With r²SCAN+rVV10, we obtain for marcasite-type RuAs2 (space group Pnnm) a net magnetic moment of 0.0 μB/atom.

With HSE06 hybrid DFT, we obtain for Na$_2$SiTeO$_6$ (space group No. 146) a net magnetic moment of 0.0 μB/atom.

Calculations on 4H hexagonal silver with r²SCAN+rVV10 yield a net magnetic moment of 0.0 μB/atom.

Calculations on Mg8Cd4Zn4TeS15 (space group Cm) with r²SCANh yield a net magnetic moment of 0.0 μB/atom.

With r2SCAN meta-GGA, we obtain for RhAl$_2$ (space group No. 227) a net magnetic moment of 0.0 μB/atom.

Calculations on PrRh2Si2 (space group I4/mmm) with r2SCAN meta-GGA (remark: 4f moments left out) yield a net magnetic moment of 0.0 μB/atom.

With r2SCAN meta-GGA, we obtain for Si$_{19}$Te$_8$ (space group No. 161) a net magnetic moment of 0.0 μB/atom.

Calculations on Ta$_2$GaN (space group No. 194) with r2SCAN meta-GGA yield a net magnetic moment of 0.0 μB/atom.

With r²SCAN+rVV10, we obtain for InSb4Te7 (space group P-3m1) a net magnetic moment of 0.0 μB/atom.

With r2SCAN meta-GGA, we obtain for Y$_2$RhGe (space group No. 11) a net magnetic moment of 0.0 μB/atom.

With rev-vdW-DF2, we obtain for terbium tritelluride (space group No. 63) (remark: 4f moments left out) a net magnetic moment of 0.0 μB/atom.

Calculations on K6MnF8 (space group Fm-3m) with r²SCAN+U (remark: the magnetic order is undecided) yield a net magnetic moment of 0.3 μB/atom.

With r²SCAN+rVV10, we obtain for Ga$_7$AlN$_8$ (space group No. 156) a net magnetic moment of 0.0 μB/atom.

With r2SCAN meta-GGA, we obtain for AuSi (space group No. 62) a net magnetic moment of 0.0 μB/atom.

With r2SCAN meta-GGA, we obtain for MnGa$_4$Al (space group No. 140) a net magnetic moment of 0.0 μB/atom.

Calculations on Mo$_2$Ga$_2$C (space group No. 164) with r2SCAN meta-GGA yield a net magnetic moment of 0.0 μB/atom.

Calculations on Ti5TaC3 (space group P-3m1) with r2SCAN meta-GGA yield a net magnetic moment of 0.0 μB/atom.

With r²SCAN+rVV10, we obtain for Rb$_2$HfSe$_3$ (space group No. 15) a net magnetic moment of 0.0 μB/atom.

With r2SCAN meta-GGA, we obtain for Fe$_5$Ni$_6$Ge (space group No. 123) a net magnetic moment of 1.5 μB/atom.

Calculations on NdNi₂Ge₂ (neodymium nickel germanide) (space group #139) with r2SCAN meta-GGA (remark: 4f moments left out) yield a net magnetic moment of 0.0 μB/atom.

Calculations on BaMg$_6$Ge$_2$ (space group No. 123) with r2SCAN meta-GGA yield a net magnetic moment of 0.0 μB/atom.

Calculations on W$_4$B$_3$ (space group No. 12) with r2SCAN meta-GGA yield a net magnetic moment of 0.0 μB/atom.

Calculations on Cs$_{24}$Cr$_7$O$_{25}$(SO$_3$) (space group No. 1) with HSE06 hybrid DFT (remark: the magnetic order is undecided) yield a net magnetic moment of 0.0 μB/atom.

Calculations on MgAs$_2$O$_6$ (space group No. 162) with r²SCAN+rVV10 yield a net magnetic moment of 0.0 μB/atom.

With r²SCAN+rVV10, we obtain for Nd$_2$CuTe$_4$ (space group No. 4) (remark: 4f moments left out) a net magnetic moment of 0.0 μB/atom.

With r2SCAN meta-GGA, we obtain for Ca$_3$Ag$_3$Zn$_2$ (space group No. 63) a net magnetic moment of 0.0 μB/atom.

Calculations on Cd$_5$SeS$_4$ (space group No. 36) with HSE06+D3 yield a net magnetic moment of 0.0 μB/atom.

Calculations on MnAu8Sc7S16 (space group C2/m) with r²SCANh (remark: the magnetic order is undecided) yield a net magnetic moment of 0.1 μB/atom.

Calculations on La$_3$PBr$_3$ (space group No. 214) with r2SCAN meta-GGA yield a net magnetic moment of 0.0 μB/atom.

With r²SCAN+rVV10, we obtain for inverse trirutile Cr2WO6 (space group P42/mnm) a net magnetic moment of 0.0 μB/atom.

With r2SCAN meta-GGA, we obtain for Ag2Al2Te3S (space group C2) a net magnetic moment of 0.0 μB/atom.

Calculations on Cd$_2$Zn$_2$Te$_3$Se (space group No. 5) with r²SCAN+rVV10 yield a net magnetic moment of 0.0 μB/atom.